| Compound | Space group | Method | Remark | Result |
|---|---|---|---|---|
| MgNi2P2 | No. 139 | r²SCAN | - | volume 13.1 Å³ per atom |
| Ba2Mg6ZnIn | No. 166 | r²SCAN | - | colour CIELAB (L*) 84; colour CIELAB (a*) 1; colour CIELAB (b*) 0.00; colour CIELAB (C*) 1 |
| BaRuGe2 | No. 11 | r²SCAN | elastically unstable | elastic constant (C11) 154 GPa; elastic constant (C12) 61.6 GPa; elastic constant (C13) 48.0 GPa; elastic constant (C22) 89.2 GPa; elastic constant (C23) 55.3 GPa; elastic constant (C33) 133 GPa |
| BaZnF6 | No. 166 | r²SCAN | - | elastic constant (C11) 89.7 GPa; elastic constant (C12) 39.9 GPa; elastic constant (C13) 30.1 GPa; elastic constant (C33) 122 GPa; elastic constant (C44) 13.7 GPa; elastic constant (C14) 0.3 GPa |
| Fr2NaCeBr6 | No. 225 | r2SCAN+U | - | distance to the next valence band of its spin 1.44 eV; distance to the valence top of the other spin 1.45 eV |
| ScTiTaO6 | P42nm | r²SCAN | - | electron mass (in the ab plane) 3.8 m_e; electron mass (along c) 1.4 m_e |
| κ-Co3AlC | Pm-3m | r²SCAN | - | absorption of a small sphere in water (400 to 700 nm) 18 μm²/μm³; absorption of a small sphere in water (700 to 1350 nm) 5.5 μm²/μm³ |
| ScNi9Sn2 | No. 123 | r²SCAN | - | net spin moment (with spin-orbit coupling) 1.05 μB per formula unit |